DFT results

Mg3Al14O24 in P-3m1 | r2SCAN | shear modulus G: 118 GPa | modulus of elasticity: 293 GPa
SrCo2Al9 in P6/mmm, (20-21) surface, no spin | r2SCAN | γ_surf: 1.41 J/m^2
MnScN in P4/nmm | r2SCAN | E_form: -1.41 eV atom⁻¹
OsTeS in Pbca | HSE06 | computed direct gap Eg^dir: 0.87 eV | computed band gap in the presence of spin-orbit coupling: 0.81 eV
Mo36B36H in I-4m2, nonmagnetic calculation | r2SCAN | atomic volume: 10.2 Å3/atom
GeTe2 in P42/nmc | r²SCAN+D4 | magnetic moment per atom: 0.00 μ_B/atom
CuZrNS in R-3m | r2SCAN | mass density: 5.83 g/cm³ | energy relative to competing phases: 55 meV/atom | atomisation energy per atom: 5.60 eV atom⁻¹
Bi2Ge4O11 in P42/m | r2SCAN | atomic volume: 18.0 Å3/atom
Ca16AuTi15O48 in P1 | r²SCANh (remark: the magnetic order is undecided) | largest atomic magnetic moment: 0.66 Bohr magnetons | Js: 0.01 T
Ra2Pa2O7 in Imma | r2SCAN | magnetic moment per atom: 0.00 μ_B/atom
Sr3Pr4O9 in P-3m1 | r2SCAN | lowest antisite pair formation energy: 0.51 eV
MoTe2 in P21/m, neutral Te vacancy | r²SCAN+rVV10 | net magnetic moment of the vacancy supercell relative to the pristine supercell: 0.00 Bohr magnetons
CuPdVO6 in P42nm | r2SCAN | largest atomic magnetic moment: 0.93 Bohr magnetons | Js: 0.00 T | energy advantage of parallel spin alignment over the best alternative arrangement: -69 meV per magnetic atom
UTaC2 in Pnma | r2SCAN | magnetic moment per atom: 0.00 μ_B/atom
Ba7Mg2Au10 in Immm | r2SCAN | atomic volume: 30.1 Å3/atom
Rb2SnF4 in Pnma | r2SCAN | mass density: 4.30 g/cm³ | energy relative to competing phases: -9 meV/atom | atomisation energy per atom: 3.94 eV atom⁻¹
Cu3Al4O8 in P-1 | r²SCAN+U | shear modulus G: 79.1 GPa | modulus of elasticity: 206 GPa
WSi2N4 in R3m | r2SCAN | E_form: -1.10 eV atom⁻¹
NiAs-type MgSe in P63/mmc | HSE06 | E_form: -1.39 eV atom⁻¹ [lab value: MgSe (NaCl type (B1), Fm-3m): formation enthalpy -272 kJ/mol (298 K)]
K3Mg2F7 in I4/mmm | r²SCAN+rVV10 | magnetic moment per atom: 0.00 μ_B/atom
LiAgCdSiO4 in I-4 | r²SCAN+rVV10 | shear modulus G: 27 GPa | modulus of elasticity: 73 GPa
Gd2O2(CO3) in Cmcm | r2SCAN | atomic volume: 12.7 Å3/atom
Ti3Zn2N2 in P-3m1, (01-11) surface | r2SCAN | WF: 3.50 eV
Ba2CuInS4 in I-4, (100) surface | r2SCAN | γ_surf: 0.39 J/m^2
Ni5OF8 in Immm | r²SCAN+U | magnetic moment per atom: 0.00 μ_B/atom
Cu2AlBS4 in I-4 | r2SCAN | atomic volume: 16.1 Å3/atom
Nb2TeSe3I4 in Cm | G0W0 with spin-orbit coupling | computed VBM–CBM gap: 1.77 eV
TlScTeO6 in P321, (0001) surface | r2SCAN (remark: may be polar) | γ_surf: 1.39 J/m^2
Sr2(SO4)2·H2O in P31 | r2SCAN | K0: 44 GPa
Ca4SnGe in P21/m | r2SCAN | K0: 35 GPa
KBa3Pb3Cl13 in R3 | r2SCAN | E_form: -2.13 eV atom⁻¹
Cr2GeO6 in P42/mnm | r2SCAN | K0: 257 GPa